DFT results

ordered Sn₀.₄₃₇₅Ge₀.₄₃₇₅Si₀.₁₂₅ (space group P3m1), V_Ge× (site 3 of 7), 48-atom cell, from the pure elements
functional: r²SCAN
remark: doubtful
formation enthalpy: 1.8 eV

Ge₂C (space group I4₁/amd), Geᵢ×, 30-atom cell, C-rich
functional: vdW-DF-cx
remark: doubtful: it includes the strain energy of another functional's geometry
formation enthalpy: 2.2 eV

BaScCuTe₃ (space group Cmcm), Scᵢ×, 36-atom cell, from the pure elements
functional: BEEF-vdW
remark: doubtful: it includes the strain energy of another functional's geometry
formation enthalpy: 1.9 eV

GeS (space group Amm2), neutral Ge-on-S antisite (4-fold site), 24-atom cell, Ge-rich
functional: r²SCAN
remark: doubtful: it includes the strain energy of another functional's geometry
formation enthalpy: 1.9 eV

La₂Pd₂In (space group P4/mbm), Pd_In×, 30-atom cell, from the pure elements
functional: r²SCAN
formation enthalpy: 0.5 eV

BaRuSbO₆ (space group P312), Cuᵢ×, 27-atom cell, from the pure elements
functional: GGA-PBEsol
formation enthalpy: 0.2 eV

Pb₃Sn₂SSe₄ (space group I4/mmm), Se_Pb× (next to 6 Se), 30-atom cell, from the pure elements
functional: SevenNet-0 (machine-learned potential)
formation enthalpy: 1.8 eV

Ca₂PtGe₂ (space group C2/m), V_Ca× (8-fold site), 30-atom cell, from the pure elements
functional: GGA-PBEsol
formation enthalpy: 3.0 eV

Ca3Pd2 (space group P4/mbm), neutral N interstitial, 30-atom cell, Pd-rich
functional: r²SCAN
formation enthalpy: -1.6 eV

BaLaAl₂O₆ (space group Fm-3m), V_O×, 40-atom cell, from the pure elements
functional: MS-B86bl
remark: doubtful: it includes the strain energy of another functional's geometry
formation enthalpy: -0.1 eV

Au₃Ag₅In₄ (space group P3m1), Au_Ag× (next to 6 Ag and 6 In), 48-atom cell, from the pure elements
functional: r²SCAN+SOC
remark: doubtful: it includes the strain energy of another functional's geometry
formation enthalpy: -0.3 eV

ZrNbNO₃ (space group P2₁), V_O× (next to 2 Nb and 1 Zr), 24-atom cell, from the pure elements
functional: MACE-MPA-0 (machine-learned potential)
formation enthalpy: 5.0 eV